Simulation summary

anatase TiO2 [No. 141], Au_i migration, path: the lowest for long-range travel, charge +1 by PBEsol (remark: not checked against measurements) -> lowest principal value of the saddle's elastic dipole less the ground state's orientation average (positive if it expands the crystal) -4.7 eV, middle principal value of the saddle's elastic dipole less the ground state's orientation average (positive if it expands the crystal) 2.3 eV, highest principal value of the saddle's elastic dipole less the ground state's orientation average (positive if it expands the crystal) 16.4 eV
monoclinic ZrO2 [No. 14], Co_i migration, path: the lowest for long-range travel along one line, charge +2 by HSE06 (remark: a change of spin could lower the barrier; a rival form or path lies close; the supercell may bias an open shell's anisotropy; not checked against measurements) -> lowest principal value of the saddle's elastic dipole less the ground state's orientation average (positive if it expands the crystal) 5.8 eV, middle principal value of the saddle's elastic dipole less the ground state's orientation average (positive if it expands the crystal) 6.5 eV, highest principal value of the saddle's elastic dipole less the ground state's orientation average (positive if it expands the crystal) 15.6 eV
GaAs, He_i migration, path: the lowest for long-range travel, charge 0 by r2SCAN (remark: this method missed its lab check) -> lowest principal value of the saddle's elastic dipole less the ground state's orientation average (positive if it expands the crystal) -2.1 eV, middle principal value of the saddle's elastic dipole less the ground state's orientation average (positive if it expands the crystal) 3.0 eV, highest principal value of the saddle's elastic dipole less the ground state's orientation average (positive if it expands the crystal) 3.0 eV
fluorite CaF2, Zn_i migration, path: the lowest for long-range travel, charge 0 by r2SCAN (remark: an unconfirmed saddle; not checked against measurements) -> lowest principal value of the saddle's elastic dipole less the ground state's orientation average (positive if it expands the crystal) -4.1 eV, middle principal value of the saddle's elastic dipole less the ground state's orientation average (positive if it expands the crystal) 2.2 eV, highest principal value of the saddle's elastic dipole less the ground state's orientation average (positive if it expands the crystal) 3.7 eV
HfSiO4 [I41/amd], In migration by the interstitial mechanism, path: the lowest for long-range travel along one line, charge +1 by r2SCAN (remark: a rival form or path lies close; not checked against measurements) -> lowest principal value of the saddle's elastic dipole less the ground state's orientation average (positive if it expands the crystal) -1.4 eV, middle principal value of the saddle's elastic dipole less the ground state's orientation average (positive if it expands the crystal) -0.4 eV, highest principal value of the saddle's elastic dipole less the ground state's orientation average (positive if it expands the crystal) 1.9 eV
cubic BAs [F-43m], Sn migration by the interstitial mechanism, path: the lowest for long-range travel, charge 0 by r2SCAN (remark: not checked against measurements) -> lowest principal value of the saddle's elastic dipole less the ground state's orientation average (positive if it expands the crystal) -10.5 eV, middle principal value of the saddle's elastic dipole less the ground state's orientation average (positive if it expands the crystal) -5.6 eV, highest principal value of the saddle's elastic dipole less the ground state's orientation average (positive if it expands the crystal) -0.7 eV
rhombohedral LaAlO3 [No. 167], Ag_i migration, path: the lowest for long-range travel, charge +2 by HSE06 (remark: rough, as the host's stress is far from linear; the supercell may bias an open shell's anisotropy; depends on the cell's size; not checked against measurements) -> lowest principal value of the saddle's elastic dipole less the ground state's orientation average (positive if it expands the crystal) -0.2 eV, middle principal value of the saddle's elastic dipole less the ground state's orientation average (positive if it expands the crystal) 6.2 eV, highest principal value of the saddle's elastic dipole less the ground state's orientation average (positive if it expands the crystal) 11.6 eV
bixbyite Sc2O3, diffusion of oxygen-site fluorine via oxygen vacancies, path: the lowest for long-range travel, charge +3 by PBEsol (remark: the pair may not be bound; a rival form or path lies close; not checked against measurements) -> lowest principal value of the saddle's elastic dipole less the ground state's orientation average (positive if it expands the crystal) 0.4 eV, middle principal value of the saddle's elastic dipole less the ground state's orientation average (positive if it expands the crystal) 4.1 eV, highest principal value of the saddle's elastic dipole less the ground state's orientation average (positive if it expands the crystal) 7.0 eV